gas-phase reaction HfCpCl3 + Si(OCH3)(OSiH3)3 → Hf(CH3O)Cl3 + Si(OSiH3)3(cyclo[CHCHCHCHCH]), second reactant: a molecular model of a methoxy group; surface modeled: silica by transition-state theory with Eckart tunneling on ωB97M-V//ωB97X-D3(BJ) (remark: not checked against measurements; another of the model's groups binds in the highest saddle, which may lie too low) → log10 of the reaction probability per collision (100 °C, high-pressure limit) -30.6, log10 of the reaction probability per collision (200 °C, high-pressure limit) -26.1, log10 of the reaction probability per collision (300 °C, high-pressure limit) -23.0, log10 of the reaction probability per collision (400 °C, high-pressure limit) -20.8